Calculated properties

According to r2SCAN+rVV10, AgCd2GaSe2S2 (Cm) has a r.m.s. amplitude of vibration of sulfur parallel to the a axis at 298 K of 0.128 Å, a √⟨u_b²⟩ of S at 298 K of 0.136 Å and a u_rms of S along c at 298 K of 0.128 Å.
According to r2SCAN+rVV10, AgCuIn2Te2Se2 (C2) has a r.m.s. amplitude of vibration of indium parallel to the a axis at 298 K of 0.129 Å, a √⟨u_b²⟩ of In at 298 K of 0.125 Å, a u_rms of In along c at 298 K of 0.129 Å, a r.m.s. amplitude of vibration of tellurium parallel to the a axis at 298 K of 0.126 Å, a √⟨u_b²⟩ of Te at 298 K of 0.125 Å and a u_rms of Te along c at 298 K of 0.127 Å.
According to r2SCAN+rVV10, CuGaTeSe (R3m) has a u_rms of Cu along c at 298 K of 0.132 Å, an rms displacement of Cu perpendicular to c at 298 K of 0.125 Å, a u_rms of Ga along c at 298 K of 0.108 Å, an rms displacement of Ga perpendicular to c at 298 K of 0.116 Å, a u_rms of Te along c at 298 K of 0.105 Å and an rms displacement of Te perpendicular to c at 298 K of 0.111 Å.
According to r²SCAN, SrAg2SiS4 (I222) has a r.m.s. amplitude of vibration of silver parallel to the a axis at 298 K of 0.123 Å, a √⟨u_b²⟩ of Ag at 298 K of 0.150 Å, a u_rms of Ag along c at 298 K of 0.203 Å, a r.m.s. amplitude of vibration of strontium parallel to the a axis at 298 K of 0.144 Å, a √⟨u_b²⟩ of Sr at 298 K of 0.133 Å and a u_rms of Sr along c at 298 K of 0.106 Å.
At the r²SCAN level, LiSr3Be3(BO3)3F4 (R3m) shows a u_rms of Li along c at 298 K of 0.135 Å, an rms displacement of Li perpendicular to c at 298 K of 0.127 Å, a u_rms of Sr along c at 298 K of 0.092 Å, an rms displacement of Sr perpendicular to c at 298 K of 0.091 Å, a u_rms of Be along c at 298 K of 0.091 Å and an rms displacement of Be perpendicular to c at 298 K of 0.082 Å.
At the r2SCAN+rVV10 level, YInBr6 (C2) shows a r.m.s. amplitude of vibration of yttrium parallel to the a axis at 298 K of 0.135 Å, a √⟨u_b²⟩ of Y at 298 K of 0.133 Å, a u_rms of Y along c at 298 K of 0.171 Å, a r.m.s. amplitude of vibration of indium parallel to the a axis at 298 K of 0.137 Å, a √⟨u_b²⟩ of In at 298 K of 0.135 Å and a u_rms of In along c at 298 K of 0.150 Å.
According to r2SCAN+rVV10, MgSnAsP (I2_12_12_1) has a r.m.s. amplitude of vibration of arsenic parallel to the a axis at 298 K of 0.103 Å, a √⟨u_b²⟩ of As at 298 K of 0.103 Å, a u_rms of As along c at 298 K of 0.103 Å, a r.m.s. amplitude of vibration of phosphorus parallel to the a axis at 298 K of 0.102 Å, a √⟨u_b²⟩ of P at 298 K of 0.099 Å and a u_rms of P along c at 298 K of 0.104 Å.
At the r2SCAN+rVV10 level, tellurium trioxide (C2/m) shows a r.m.s. amplitude of vibration of tellurium parallel to the a axis at 298 K of 0.065 Å, a √⟨u_b²⟩ of Te at 298 K of 0.065 Å, a u_rms of Te along c at 298 K of 0.096 Å, a r.m.s. amplitude of vibration of oxygen parallel to the a axis at 298 K of 0.088 Å, a √⟨u_b²⟩ of O at 298 K of 0.088 Å and a u_rms of O along c at 298 K of 0.103 Å.
At the r²SCAN level, GaAl2As3 (Cc) shows a r.m.s. amplitude of vibration of arsenic parallel to the a axis at 298 K of 0.083 Å, a √⟨u_b²⟩ of As at 298 K of 0.083 Å and a u_rms of As along c at 298 K of 0.083 Å.
At the r²SCAN level, AgHfO(PO4) (C2/c) shows a r.m.s. amplitude of vibration of silver parallel to the a axis at 298 K of 0.177 Å, a √⟨u_b²⟩ of Ag at 298 K of 0.078 Å, a u_rms of Ag along c at 298 K of 0.241 Å, a r.m.s. amplitude of vibration of hafnium parallel to the a axis at 298 K of 0.079 Å, a √⟨u_b²⟩ of Hf at 298 K of 0.079 Å and a u_rms of Hf along c at 298 K of 0.067 Å.
According to r²SCAN, Li7TaO6 (R3) has a u_rms of Li along c at 298 K of 0.109 Å, an rms displacement of Li perpendicular to c at 298 K of 0.104 Å, a u_rms of Ta along c at 298 K of 0.057 Å, an rms displacement of Ta perpendicular to c at 298 K of 0.061 Å, a u_rms of O along c at 298 K of 0.080 Å and an rms displacement of O perpendicular to c at 298 K of 0.078 Å.
According to r2SCAN+U, BaCoRhO6 (P1) has a r.m.s. amplitude of vibration of rhodium parallel to the a axis at 298 K of 0.068 Å, a √⟨u_b²⟩ of Rh at 298 K of 0.067 Å, a u_rms of Rh along c at 298 K of 0.083 Å, a r.m.s. amplitude of vibration of oxygen parallel to the a axis at 298 K of 0.097 Å, a √⟨u_b²⟩ of O at 298 K of 0.096 Å and a u_rms of O along c at 298 K of 0.106 Å.
According to r2SCAN+rVV10, Nb2TeS3 (Pm) has a r.m.s. amplitude of vibration of sulfur parallel to the a axis at 298 K of 0.085 Å, a √⟨u_b²⟩ of S at 298 K of 0.087 Å and a u_rms of S along c at 298 K of 0.094 Å.
At the r2SCAN+rVV10 level, Pd(AsF6)2 (P-1) shows a r.m.s. amplitude of vibration of fluorine parallel to the a axis at 298 K of 0.136 Å, a √⟨u_b²⟩ of F at 298 K of 0.132 Å and a u_rms of F along c at 298 K of 0.136 Å.
According to r2SCAN+rVV10, BaAg2SnSe3S (P1) has a r.m.s. amplitude of vibration of tin parallel to the a axis at 298 K of 0.112 Å, a √⟨u_b²⟩ of Sn at 298 K of 0.109 Å, a u_rms of Sn along c at 298 K of 0.109 Å, a r.m.s. amplitude of vibration of selenium parallel to the a axis at 298 K of 0.123 Å, a √⟨u_b²⟩ of Se at 298 K of 0.125 Å and a u_rms of Se along c at 298 K of 0.123 Å.
At the r2SCAN+U level, In2CrVO6 (R3) shows a u_rms of O along c at 298 K of 0.078 Å and an rms displacement of O perpendicular to c at 298 K of 0.071 Å.
At the r2SCAN+U level, CaMo3(BO3)4 (C2) shows a r.m.s. amplitude of vibration of calcium parallel to the a axis at 298 K of 0.098 Å, a √⟨u_b²⟩ of Ca at 298 K of 0.090 Å, a u_rms of Ca along c at 298 K of 0.091 Å, a r.m.s. amplitude of vibration of molybdenum parallel to the a axis at 298 K of 0.062 Å, a √⟨u_b²⟩ of Mo at 298 K of 0.057 Å and a u_rms of Mo along c at 298 K of 0.059 Å.
According to r²SCAN, Mg2ZnS3 (Cc) has a r.m.s. amplitude of vibration of sulfur parallel to the a axis at 298 K of 0.100 Å, a √⟨u_b²⟩ of S at 298 K of 0.099 Å and a u_rms of S along c at 298 K of 0.100 Å.
At the r²SCAN level, GeSiON2 (P2_1) shows a r.m.s. amplitude of vibration of germanium parallel to the a axis at 298 K of 0.061 Å, a √⟨u_b²⟩ of Ge at 298 K of 0.054 Å, a u_rms of Ge along c at 298 K of 0.059 Å, a r.m.s. amplitude of vibration of silicon parallel to the a axis at 298 K of 0.058 Å, a √⟨u_b²⟩ of Si at 298 K of 0.054 Å and a u_rms of Si along c at 298 K of 0.061 Å.
According to r2SCAN+U, CaVF6 (P-1) has a r.m.s. amplitude of vibration of calcium parallel to the a axis at 298 K of 0.138 Å, a √⟨u_b²⟩ of Ca at 298 K of 0.141 Å, a u_rms of Ca along c at 298 K of 0.126 Å, a r.m.s. amplitude of vibration of vanadium parallel to the a axis at 298 K of 0.124 Å, a √⟨u_b²⟩ of V at 298 K of 0.125 Å and a u_rms of V along c at 298 K of 0.113 Å.
According to r²SCAN, tantalum(V) oxide (Pmmn) has a r.m.s. amplitude of vibration of tantalum parallel to the a axis at 298 K of 0.060 Å, a √⟨u_b²⟩ of Ta at 298 K of 0.059 Å, a u_rms of Ta along c at 298 K of 0.053 Å, a r.m.s. amplitude of vibration of oxygen parallel to the a axis at 298 K of 0.101 Å, a √⟨u_b²⟩ of O at 298 K of 0.087 Å and a u_rms of O along c at 298 K of 0.081 Å.
At the r2SCAN+U level, MgW4O12 (P1) shows a r.m.s. amplitude of vibration of oxygen parallel to the a axis at 298 K of 0.080 Å, a √⟨u_b²⟩ of O at 298 K of 0.081 Å and a u_rms of O along c at 298 K of 0.078 Å.
At the r2SCAN+rVV10 level, Ag2Ga2Te3S (C2) shows a r.m.s. amplitude of vibration of tellurium parallel to the a axis at 298 K of 0.130 Å, a √⟨u_b²⟩ of Te at 298 K of 0.120 Å, a u_rms of Te along c at 298 K of 0.118 Å, a r.m.s. amplitude of vibration of sulfur parallel to the a axis at 298 K of 0.109 Å, a √⟨u_b²⟩ of S at 298 K of 0.123 Å and a u_rms of S along c at 298 K of 0.121 Å.
At the r²SCAN level, BaSnTeO6 (P312) shows a u_rms of O along c at 298 K of 0.099 Å and an rms displacement of O perpendicular to c at 298 K of 0.091 Å.
According to r2SCAN+rVV10, MgCd4Te5 (R3m) has a u_rms of Mg along c at 298 K of 0.152 Å, an rms displacement of Mg perpendicular to c at 298 K of 0.147 Å, a u_rms of Cd along c at 298 K of 0.166 Å, an rms displacement of Cd perpendicular to c at 298 K of 0.161 Å, a u_rms of Te along c at 298 K of 0.144 Å and an rms displacement of Te perpendicular to c at 298 K of 0.140 Å.
At the r2SCAN+rVV10 level, Cd2Ge2As3P (C2) shows a r.m.s. amplitude of vibration of arsenic parallel to the a axis at 298 K of 0.105 Å, a √⟨u_b²⟩ of As at 298 K of 0.097 Å, a u_rms of As along c at 298 K of 0.097 Å, a r.m.s. amplitude of vibration of phosphorus parallel to the a axis at 298 K of 0.093 Å, a √⟨u_b²⟩ of P at 298 K of 0.096 Å and a u_rms of P along c at 298 K of 0.097 Å.
According to r²SCAN, Mg2Si2As3P (C2) has a r.m.s. amplitude of vibration of arsenic parallel to the a axis at 298 K of 0.098 Å, a √⟨u_b²⟩ of As at 298 K of 0.089 Å, a u_rms of As along c at 298 K of 0.089 Å, a r.m.s. amplitude of vibration of phosphorus parallel to the a axis at 298 K of 0.087 Å, a √⟨u_b²⟩ of P at 298 K of 0.087 Å and a u_rms of P along c at 298 K of 0.089 Å.
At the r²SCAN level, Cu3PtO6 (R3) shows a u_rms of Cu along c at 298 K of 0.069 Å, an rms displacement of Cu perpendicular to c at 298 K of 0.065 Å, a u_rms of Pt along c at 298 K of 0.057 Å, an rms displacement of Pt perpendicular to c at 298 K of 0.055 Å, a u_rms of O along c at 298 K of 0.079 Å and an rms displacement of O perpendicular to c at 298 K of 0.074 Å.
At the r²SCAN level, CaAl2Sb2O7 (R32) shows a u_rms of Ca along c at 298 K of 0.093 Å, an rms displacement of Ca perpendicular to c at 298 K of 0.094 Å, a u_rms of Al along c at 298 K of 0.091 Å, an rms displacement of Al perpendicular to c at 298 K of 0.081 Å, a u_rms of Sb along c at 298 K of 0.086 Å and an rms displacement of Sb perpendicular to c at 298 K of 0.087 Å.
At the r2SCAN+U level, MnSO4·H2O (C2/c) shows a r.m.s. amplitude of vibration of sulfur parallel to the a axis at 298 K of 0.083 Å, a √⟨u_b²⟩ of S at 298 K of 0.093 Å, a u_rms of S along c at 298 K of 0.097 Å, a r.m.s. amplitude of vibration of oxygen parallel to the a axis at 298 K of 0.108 Å, a √⟨u_b²⟩ of O at 298 K of 0.131 Å and a u_rms of O along c at 298 K of 0.132 Å.
At the r²SCAN level, LiHSeO3 (P212121) shows a r.m.s. amplitude of vibration of selenium parallel to the a axis at 298 K of 0.119 Å, a √⟨u_b²⟩ of Se at 298 K of 0.124 Å, a u_rms of Se along c at 298 K of 0.117 Å, a r.m.s. amplitude of vibration of oxygen parallel to the a axis at 298 K of 0.152 Å, a √⟨u_b²⟩ of O at 298 K of 0.144 Å and a u_rms of O along c at 298 K of 0.150 Å.
According to r2SCAN+U, Ni2FePdO6 (R3) has a u_rms of O along c at 298 K of 0.075 Å and an rms displacement of O perpendicular to c at 298 K of 0.070 Å.